Simulation summary

We ran DFT-r2SCAN on In diffusing by the vacancy mechanism in Ru2Al3 (I4/mmm) (on Ru's site, paired with a vacancy of Ru) and found that its Bader charge on In in the most stable configuration is -0.83 e, its magnetic moment of In in the lowest-energy state is 0 Bohr magnetons, its relaxation volume in the lowest-energy state is 8.7 Å3, its shortest In-Al distance in the lowest-energy state is 2.71 Å and its shortest In-Ru distance in the lowest-energy state is 2.80 Å.

We ran RPBE on F impurity at the Σ7 (321)[-111] symmetric tilt grain boundary of face-centered cubic Cu (one solute atom per 0.96 nm²) (remark: the same calculation in r2SCAN missed its lab check) and found that its energy change on moving the solute from a substitutional site in bulk Cu to the most stable segregation site is -0.88 eV.

We ran r2SCAN+rVV10//rev-vdW-DF2 on CH3OH* → CH3O* + H* on Mo(110) already carrying 6.2 × 10¹⁴ I adatoms/cm² (1.12 nm² cell) (remark: the same calculation in rev-vdW-DF2 missed its lab check on clean surfaces' barriers) and found that its activation energy (E_a) relative to the adsorbed reactant state is 0.39 eV, its E_a,rev (from separately adsorbed products) is 1.89 eV and its transition-state energy relative to that on the clean surface, both referenced to the gas phase is 0.50 eV.

When an N atom (in H3N2; bonded to 2 H and N, and to Al of the surface) of the adsorbed product of the step N2H4 → NHNH2* + H* (N2H4 dissociates at a bond to H) on adsorbate-free Al (111) facet (coverage 0.91 per nm²) is calculated with r2SCAN on r2SCAN+rVV10 geometries (remark: the product may have lower forms), the Q_Bader of N (ground state) is -1.04 e, the QTAIM charge of N in the presence of the core hole, including the hole's charge is -1.13 e and the screening electrons gained by the adsorbate with the core hole (Bader count, which overstates charge transfer) is 0.55.

We ran HSE06 on r2SCAN geometries on an In atom (with a share of the trapped electrons; neighbours O at 2.16, 2.16, 2.21, 2.23 and 2.26 Å; nearest metal Ga at 2.93 Å; 3.87 Å from the defect) at interstitial H (charge -1; as a hydroxyl; nearest metals In at 2.4 Å, Ga at 2.5 Å, In at 2.5 Å, In at 2.6 Å and Zn at 2.7 Å) in amorphous indium gallium zinc oxide with an atomic ratio of In:Ga:Zn = 4:1:1 (remark: such values missed their lab check, which had only other elements; a learned potential made the glass; it may ionize in a larger cell; metals trap two of the electrons, and in HSE06 such forms are almost never as stable as charge +1; includes a lasting rearrangement of the glass) and found that its ¹¹⁵In quadrupolar coupling constant C_Q is 112 MHz and its asymmetry parameter η of the electric field gradient tensor is 0.25.

We ran rev-vdW-DF2 on r2SCAN+rVV10 geometries on the reaction Ge-Ge + H2O → Ge-OH + H-Ge of one molecule with one Ge-Ge bond in GeSe in non-crystalline form (at one 2.56 Å bond picked as typical, with the attacked Ge bonded to 1 Se and 2 Ge, and the leaving Ge to 1 Se and 3 Ge at angles of 98°, 128° and 132° to the bond) (remark: barely checked against measurements; a learned potential made the glass; probably about 0.2 eV too low, to judge by coupled cluster on molecules; the attacked bond doesn't fully break; includes a lasting rearrangement of the glass) and found that its reaction barrier measured from the free molecule and the empty glass is 1.63 eV.

When the surface step Al(C2H5)3(ads) → Al(C2H5)2(ads) + C2H5(ads) on Al/Sc-terminated Al3Sc(111) with a preadsorbed Cp coverage of 2.5 nm⁻² (2.03 nm² cell) is calculated with optB88-vdW//rev-vdW-DF2 (remark: the same calculation in rev-vdW-DF2 missed its lab check on clean surfaces' barriers; any barrier to entering the layer is left out), the apparent activation energy relative to the gas-phase reactant is -0.86 eV.

When the reaction Se-Se + H2 → Se-H + H-Se of one molecule with one Se-Se bond in amorphous GeSe2 (mean over 2 typical bonds) is calculated with r2SCAN on r2SCAN+rVV10 geometries (remark: the same calculation in r2SCAN+rVV10 missed its lab check on reaction energies; a learned potential made the glass), the ΔE_r with respect to the isolated gas molecule and the empty glass host (exothermic if < 0) is 0.10 eV.

When the H–Sr complex (H_i–Sr_Zr) in monoclinic zirconium(IV) oxide (in its lowest form at each charge) is calculated with DD-r2SCAN (remark: the pair may not be bound; not checked against measurements), the lowest principal value of the elastic dipole tensor for q = -3, E_F = E_VBM (positive = expansive) is 16.3 eV, the intermediate principal component of the defect elastic dipole in charge state -3, Fermi energy at the valence-band maximum, positive for a defect that expands the host is 18.1 eV and the largest elastic dipole eigenvalue at charge -3, Fermi energy at the valence-band maximum (positive if the lattice expands) is 30.0 eV.

We ran r2SCAN+rVV10 on the O interstitial near the amorphous HfO2/monolayer WSe2 interface (6.8 Å into the amorphous HfO2 from interface 2, bonded to 3 Hf at charge 0, bonded to 3 Hf at charge -2) (remark: one site in one model; shallow levels aren't counted; its depth differs with its charge) and found that its lowest-energy charge state throughout the monolayer WSe2 gap is -2 e.

We ran LAK on r2SCAN geometries on an In atom (bonded to 6 O; 3.47 Å from the defect) at an O vacancy holding one H (charge +1; as H on metal; the missing O was bonded to 4 Zn; nearest metals Zn at 1.9 Å, Zn at 1.9 Å, Zn at 2.0 Å, Zn at 2.5 Å and Zn at 3.5 Å) in amorphous InZnO_x (In/Zn = 1/2) (remark: such values missed their lab check, which had only other elements; a learned potential made the glass; the sign means little, as η is near 1) and found that its ¹¹⁵In quadrupolar coupling constant C_Q is -218 MHz.

When one HF molecule on free-standing monolayer 1H-MoS2 with a vacancy of one Mo and three of its S neighbours (cut from the upper face) is calculated with RPBE-D3(0) on r2SCAN+rVV10 geometries (remark: r2SCAN+rVV10 missed its lab check on the few such cases measured; the defect has reconstructed, with an atom moved to another site; one such state, which may not be the lowest), the energy of the dissociated, chemisorbed fragments relative to the free molecule is -0.13 eV.

We ran PBEsol on HSE06 geometries on S on N's site next to Zr on Al's site in wurtzite AlN (P63mc) (charge 0, spin 1, about C3v symmetry) and found that its net spin magnetization summed over all Al sites is 0.49 electrons, its net spin magnetization summed over all N sites is 0.43 electrons, its net spin magnetization summed over all S sites is 0.15 electrons and its net spin magnetization summed over all Zr sites is 0.93 electrons.

When a C atom (in a molecule with no bond to the surface; bonded to 3 H and C; one of 8 alike) of intact adsorbed Hf(NEt2)4 on (101)-oriented α-cristobalite SiO2 with surface concentrations of 2.4 × 10¹⁴ OSi(CH3)3/cm² and 2.4 × 10¹⁴ OH/cm² (coverage 0.61 per nm²) is calculated with HSE06 ΔSCF on r2SCAN+rVV10 geometries (remark: its lab check passed, but had no case like this; one of several forms of this termination), the C 1s BE (vs. E_vac of the adsorbate-free surface, one-point calibration to experiment) is 289.40 eV.

When the gas-phase protolysis Ru(CH3)Cp(CO)2 + CH3OH → Ru(CH3O)(CH3)(CO)2 + CpH is calculated with transition-state theory with Eckart tunneling on PBE0-D3(BJ)//ωB97X-D3(BJ) (remark: the same calculation in ωB97M-V missed its lab check on rates), the common logarithm of the high-pressure limiting rate coefficient in cm³ molecule⁻¹ s⁻¹ at 100 °C is -31.8, the common logarithm of the high-pressure limiting rate coefficient in cm³ molecule⁻¹ s⁻¹ at 200 °C is -27.7, the common logarithm of the high-pressure limiting rate coefficient in cm³ molecule⁻¹ s⁻¹ at 300 °C is -25.3 and the common logarithm of the high-pressure limiting rate coefficient in cm³ molecule⁻¹ s⁻¹ at 400 °C is -23.6.

We ran HSE06 ΔSCF on r2SCAN geometries on an O atom (of a hydroxyl; neighbours Ga at 1.83 Å (which has 4 O), Zn at 2.11 Å (5 O), In at 2.47 Å (4 O); H at 1.015 Å; 1.02 Å from the defect) at interstitial H (charge -1; as a hydroxyl; nearest metals Ga at 2.3 Å, Zn at 2.6 Å, Ga at 2.6 Å, In at 2.8 Å and In at 2.8 Å) in amorphous indium gallium zinc oxide with an atomic ratio of In:Ga:Zn = 2:1:3 (remark: a learned potential made the glass; metals trap two of the electrons, and in HSE06 such forms are almost never as stable as charge +1; includes a lasting rearrangement of the glass; without the cell's charged background, about 0.2 eV higher per unit of positive charge) and found that its O 1s core-level shift (CLS) from the mean O binding energy in the pristine film is 0.81 eV.

When a Si vacancy near the interface of SiO2 on Si0.75Ge0.25(110) strained to Si (2.6 Å into the Si0.75Ge0.25 from interface 2, at a site bonded to 2 Ge + 2 Si) is calculated with DFT-HSE06 (remark: one site in one model), the total spin magnetisation in charge state -1 is 1 Bohr magnetons, the d_min(Si–Si) across the vacancy, q = -1 is 2.67 Å and the maximum Hirshfeld spin moment on a single atom (Ge), charge state -1 is 0.37 Bohr magnetons.

We ran HSE06 on r2SCAN geometries on a Zn atom (bonded to 4 O; 2.58 Å from the defect) at interstitial H (charge -1; as a hydroxyl; nearest metals Zn at 2.6 Å, In at 2.7 Å, Ga at 2.8 Å, In at 2.9 Å and In at 2.9 Å) in amorphous indium gallium zinc oxide with an atomic ratio of In:Ga:Zn = 5:1:6 (remark: such values missed their lab check; a learned potential made the glass; it may ionize in a larger cell; metals trap two of the electrons, and in HSE06 such forms are almost never as stable as charge +1) and found that its ⁶⁷Zn C_Q is -19.9 MHz.

When the Si–Ca complex (SiAl–CaAl) in α-aluminum(III) oxide (charge +2, spin 1, about C1 symmetry, nucleus: O with 4 Al at 1.87 to 2.20 Å and 1 O at 2.15 Å, with the most spin) is calculated with r2SCAN on HSE06 geometries (remark: in a test radical the isotropic part was over 25% off the all-electron value), the ¹⁷O isotropic hyperfine coupling constant is -39.3 MHz and the uniaxial hyperfine constant b of the oxygen-17 nucleus (A∥ = a + 2b) is -39.9 MHz.

We ran harmonic transition-state theory on r2SCAN+rVV10//rev-vdW-DF2 on SiH2I* → SiHI* + H* on Si-terminated HfSi(210) (b < c < a) (remark: the same calculation in rev-vdW-DF2 missed its lab check on barriers; the barrier may be far too high, as the path may not begin at the reactant's lowest pose) and found that its log10 of the forward rate coefficient in s⁻¹ at 200 °C is 8.8, its log10 of the forward rate coefficient in s⁻¹ at 300 °C is 9.5, its log10 of the forward rate coefficient in s⁻¹ at 400 °C is 10.1 and its log10 of the site-normalized backward rate constant in s⁻¹ at unit coverages, 300 °C is 10.3.

We ran DFT-r2SCAN on Ti in an interstitial position (Ti_i) in silicon carbodiimide nitride (Aea2) and found that its nearest-neighbour Ti–N distance, charge state -3 is 2.02 Å.

When an O atom (neighbours Zn at 1.90 Å (which has 4 O), In at 2.15 Å (5 O), Zn at 2.17 Å (4 O), In at 2.20 Å (5 O); 2.13 Å from the defect) at an O vacancy holding one H (charge +1; as H on metal; the missing O was bonded to 2 In and 2 Zn; nearest metals Zn at 1.5 Å, In at 2.2 Å, In at 2.3 Å, Zn at 2.3 Å and Zn at 3.4 Å) in amorphous In-Ga-Zn oxide (In:Ga:Zn = 3:1:1) is calculated with HSE06 on r2SCAN geometries (remark: such values missed their lab check; a learned potential made the glass), the nuclear quadrupole coupling constant C_Q of ¹⁷O is -1.67 MHz and the asymmetry parameter η of the electric field gradient tensor is 0.36.

We ran DFT-r2SCAN on tantalum-doped Zn2SnO4 (P4122) with Ta substituting on 6.25% of Sn sites (7.7×10²⁰ cm⁻³) (periodic array of neutral dopants, at the undoped r2SCAN lattice) (remark: the same calculation in HSE06 missed its lab check) and found that its [m_opt(SOC) − m_opt(no SOC)]/m_opt(no SOC) for the rigid-band pristine host with the same number of electrons is 0.0 %.

We ran rev-vdW-DF2 on the AbbA BaaB-stacked GaSe-type Ga2SSe bilayer, upper layer Se-Ga-Ga-S and lower layer S-Ga-Ga-Se from the bottom (sites lettered from the bottom, anions in capitals) (remark: not checked against measurements) and found that its interlayer shear mode of rigid layers is 13.5 cm⁻¹ and its interlayer breathing mode frequency in the rigid-layer approximation is 27.7 cm⁻¹.

When a Rh atom occupying a Zn lattice site (RhZn) in sphalerite (zinc monosulfide) is calculated with DFT-HSE06, the no-phonon line energy for hole trapping by the defect in charge state -1 is 2.34 eV, the reorganization energy for hole capture by the q = -1 defect is 0.44 eV, the average phonon energy ⟨ħω⟩ for hole trapping at a defect of charge -1 is 23 meV, the lower-bound Huang-Rhys factor for capture of a hole by the defect with charge -1 is 19.0, the classical barrier ΔE_b for non-radiative hole capture in the -1 charge state is 2.06 eV and the E_em (radiative h⁺ capture, initial charge -1) is 1.90 eV.

We ran r2SCAN+rVV10 on one Ar atom on free-standing monolayer 1H-MoS2 with a vacancy of one Mo and three of its S neighbours (cut from the upper face) (in its physisorption well on the upper side) (remark: the defect has reconstructed, with an atom moved to another site) and found that its elevation above the sheet's mid-plane is 3.77 Å, its distance to the centre of the defect measured parallel to the sheet is 2.74 Å, its AIM atomic charge q(Ar) is 0.00 e, its minimum Ar(guest)–S(sheet) distance is 3.53 Å, its max. atomic displacement (sheet) is 2.27 Å and its net magnetic moment is 0.00 Bohr magnetons.

We ran rev-vdW-DF2 on the band of the Si-N stretch of NH2 bonded to Si (mixed with the motion of the slab's own bonds; 4 modes per cell) at the reacting site before the step N-H* + Hf(MeCp)2Me(OMe) → N-Hf(MeCp)2(OMe)* + CH4 on β-Si3N4(0001) with surface densities of 6.0 nm⁻² for NH2 and 6.0 nm⁻² for NH (1.5 nm² cell) (remark: such values missed their lab check in r2SCAN+rVV10) and found that its intensity-weighted average harmonic wavenumber is 810 cm⁻¹.

We ran HSE06 (partly with r2SCAN force constants) + T-matrix on a Sn atom occupying a C lattice site (SnC) in zinc blende carborundum (charge +2, 2 unpaired electrons) (remark: not checked against measurements; the defect's scattering is probably a little low; a charged defect's resonance can depend on the cell's size; leaves out scattering by the defect's spin or reorientation; rough, as its electronic state depends on the k-points) and found that its lowest phonon resonance frequency (sharp or broad resonance) in the scattering phase shifts is 3.2 THz.

When Zn adatom on free-standing monolayer 2H-WS2 is calculated with DFT-HSE06 (remark: such sites, shapes and spins missed their lab check), the M_tot (spin only, q = +1) is 1 Bohr magnetons, the nearest-neighbour Zn–S distance in charge state +1 is 2.59 Å, the z(Zn) − z(outer atomic plane), charge state q = +1 is 1.82 Å, the q_Bader(Zn), charge state +1 is 0.66 e, the M_tot (spin only, q = 0) is 0.0 Bohr magnetons and the nearest-neighbour Zn–S distance in charge state 0 is 4.00 Å.

When SiH2Cl2* → SiHCl2* + H* on F-precovered, Si-terminated tetragonal WSi2(112) (14.5 F/nm²) (1.24 nm² cell) is calculated with optB88-vdW//rev-vdW-DF2 (remark: the same calculation in rev-vdW-DF2 missed its lab check on clean surfaces' barriers; the surface itself rearranges; the layer rearranges into a lower form than its reference; the layer has a lower arrangement that the search missed; counts from the reactant's rearranged layer; may include a further rebuilding of the surface), the activation energy (E_a) relative to the adsorbed reactant state is 1.49 eV.

We ran rev-vdW-DF2//r2SCAN+rVV10 on the reaction O(g) → O(surface) on Ge(111) with 1 ML on-top H (one per top Ge) and 1.6 O/nm² adsorbed (1.25 nm² cell) (remark: r2SCAN+rVV10 missed its lab check on metals) and found that its mean reaction energy between zero coverage and this coverage is -5.60 eV.

We ran r2SCAN on HSE06 geometries on the W–La complex (WHf–LaHf) in monoclinic hafnium(IV) oxide (P21/c) (charge +2, spin 1/2, about C1 symmetry, nucleus: O with 2 Hf at 2.04 to 2.08 Å, 1 O at 2.09 Å and 1 La at 2.36 Å, 2.09 Å from the atom with the most spin) and found that its nuclear quadrupole coupling constant of ¹⁷O is -6.51 MHz and its Voronoi spin population of the atom is 0.424 electrons.